Calculated properties

rhombohedral Zn$_{2}$Pb$_{2}$As$_{3}$P in No. 160
functional: PET-MAD-S 1.6 (machine-learned potential)
volume: 26.0 Å^3/atom

rhombohedral MoHf$_{3}$N$_{4}$ in No. 166, external pressure of 1.5 GPa
functional: GGA-PBEsol
volume: 11.0 Å^3/atom